alpha-Al2O3 (space group R-3c), F on O's site next to a vacancy of O, net spin 1 μB at charge +2 and 0 μB at charge +1 by r²SCAN (remark: the pair isn't bound at some charges; such barriers missed their lab check, and real ones can be far lower) → classical electron capture barrier at charge +2 from the configuration coordinate diagram 1.48 eV, Eb (Marcus), electron capture, q = +2 1.09 eV, classical h⁺ capture barrier (CCD curve crossing, q_initial = +1) 0.24 eV, activation barrier for capture of a hole at charge +1, Marcus model 0.25 eV
gas-phase reaction MoO2(acac)2 + cyclo[NHSiH2NHSiH2] → MoO2(cyclo[NSiH2NHSiH2])(acac) + Hacac, second reactant: a molecular model of a silazane ring of two Si; surface modeled: silicon nitride; Hacac: acetylacetone (enol), acac: acetylacetonate by transition-state theory with Eckart tunneling on ωB97M-V//ωB97X-D3(BJ) (ωB97X-V for some structures) (remark: not checked against measurements; a structure keeps a stray imaginary mode) → log10 per-collision reaction probability (HPL, 100 °C) -7.6, log10 per-collision reaction probability (HPL, 200 °C) -7.3, log10 per-collision reaction probability (HPL, 300 °C) -7.1, log10 per-collision reaction probability (HPL, 400 °C) -7.0
reaction Al(C2H5)(Cp)* → Al(Cp)* + C2H5* on Al-terminated Ni2Al3(10-11) by r2SCAN+rVV10//rev-vdW-DF2 (remark: the same calculation in rev-vdW-DF2 missed its lab check; an adsorbate's ring lies on the surface, and has nearly left its metal; the barrier may be far too high, as the path may not begin at the reactant's lowest pose) → activation energy (Ea) relative to the adsorbed reactant state 0.70 eV
the gas-phase dissociative ionization e⁻ + MgPhCl → MgPh + Cl⁺ + 2 e⁻ by r2SCAN-D4//ωB97X-D3(BJ) (remark: not checked against measurements) → thermochemical reaction threshold ΔE(0 K) 17.80 eV
Ta (space group Im-3m), H on an interstitial site at the 1/2⟨111⟩ dislocation of screw character, Burgers vector 1/2⟨111⟩, line along ⟨111⟩, one defect per 8.5 Å of line by PBEsol (remark: the same calculation in r2SCAN missed its lab check; only the best place tried, as it's hardly bound or is repelled) → defect–dislocation interaction energy, with attraction counted as positive 0.00 eV
the gas-phase abstraction WBr5 + SiCl3 → WBr4 + SiBrCl3 by ωB97X-D3(BJ) → net atomic charge of W in the first product by Hirshfeld partitioning 0.36 e, length of the newly formed Si–Br bond in the second product 2.18 Å, MBO of the newly formed Si–Br bond in product 2 1.25, Hirshfeld partial charge q(Si) in the second product 0.32 e
amorphous In-Ga-Zn oxide (In:Ga:Zn = 2:3:1), Ga atom (neighbours O at 1.83, 1.91, 1.92 and 1.99 Å; H at 1.76 Å; nearest metal Ga at 2.93 Å; 1.76 Å from the defect) at an O vacancy holding one H (charge -1; as H on metal; the missing O was bonded to 1 In, 2 Ga and 1 Zn; nearest metals Zn at 1.6 Å, Ga at 2.0 Å, Ga at 2.1 Å, In at 2.5 Å and Ga at 2.9 Å) by r²SCAN (remark: not checked against measurements; a learned potential made the glass; it may ionize in a larger cell; metals trap two of the electrons, and in HSE06 such forms are almost never as stable as charge +1; without the cell's charged background, about 0.2 eV higher per unit of positive charge; with the core hole its sign may differ) → initial-state contribution to the Ga 1s binding energy shift from the average over Ga atoms in the defect-free film -0.12 eV, initial-state gallium 1s core-electron binding energy minus that of the same atom without the defect -0.23 eV
initially bare diamond(100), with symmetric dimers (2×1), after adsorbing 4.0 HF per nm², 1.01 nm² cell by r2SCAN+rVV10 (remark: from a provisional projection; r2SCAN+rVV10's magnetism here may be an artefact) → average H–C ICOHP of added H bonded to 1 C -8.31 eV, mean ICOBI per H–C bond, added H with 1 C neighbors 0.90
amorphous Si3N4 with 4.3 NH2/nm² and 4.3 NH/nm², band of the C-H stretch of CH3 bonded to N (the 2nd highest in wavenumber of 3 such; one mode per cell) at the reacting site after the step N-H* + Hf(NMe2)4 → N-Hf(NMe2)3* + HNMe2, 1.2 nm² cell by PBEsol (remark: one small patch, and a learned potential made the glass; the product may have lower forms) → mean bond distance of the stretching bonds 1.110 Å
P21/c ZrO2 co-doped with 3.12% Al on the cation sublattice and 1.56% Cl on the anion sublattice, stress-free, one quasi-random Zr31AlO63Cl cell by PBEsol (remark: not checked against measurements) → pseudocubic short-axis length 5.136 Å, intermediate pseudocubic lattice parameter 5.199 Å, long-axis lattice parameter of the pseudocubic cell 5.322 Å
wurtzite GaN (space group P63mc), Si on Ga's site next to a vacancy of Ga, charge -1, C1 symmetry, local vibrational mode: the 2nd highest of 6 found about its light atoms, mostly of atoms other than the defect's Si by HSE06 at r2SCAN's lattice (remark: the defect has a further local mode, which wasn't calculated; may lie within the host's longitudinal optical band) → mode frequency (harmonic) 767 1/cm
an As vacancy near the interface of Al2O3 on As-terminated GaAs(001), 3.6 Å into the GaAs from interface 1, the upper As-terminated (001) face of GaAs against Al2O3, at a site bonded to 4 Ga by HSE06 (remark: one site in one model; the defect moves or rebonds away from this site) → integrated spin density in charge state 0 1 Bohr magnetons, minimum Ga–Ga distance across the vacancy (q = 0) 2.72 Å, Hirshfeld spin moment of the Ga atom carrying the most spin, charge state 0 0.38 Bohr magnetons
ion-pair production in the gas phase (e + GeCl3(NSi2H6) → GeCl2(NSi2H6)⁺ + Cl⁻ + e) by CCSD(T)//ωB97X-D3(BJ) (remark: not checked against measurements) → thermochemical reaction threshold ΔE(0 K) 7.88 eV
intermediate formed when AlF3 undergoes gas-phase ligand exchange with In(CH3)3 to yield Al(CH3)F2 and In(CH3)2F, singlet, with both the old and the new bonds by PW6B95-D3(BJ)//ωB97X-D3(BJ) (remark: not checked against measurements) → H − H(separated reactants) at 298 K -133.9 kJ mol⁻¹
acac(ads) + CH3CH2OH(ads) → Hacac(ads) + CH3CH2O(ads) on Cu(111), Hacac: acetylacetone (enol), acac: acetylacetonate by rev-vdW-DF2 (remark: not checked against measurements) → reaction energy at infinite separation of the adsorbed species -0.19 eV
amorphous In-Ga-Zn-O (In:Ga:Zn = 2:1:3), O atom (bonded to 2 In and 2 Zn; 2.73 Å from the defect) at interstitial H (charge -1; as H on metal; nearest metals Zn at 1.9 Å, In at 1.9 Å, Zn at 2.1 Å, Zn at 2.2 Å and In at 3.4 Å) by LAK on r2SCAN geometries (remark: such values missed their lab check; a learned potential made the glass; usually not the lowest form at this charge; includes a lasting rearrangement of the glass) → NQCC C_Q for ¹⁷O -2.67 MHz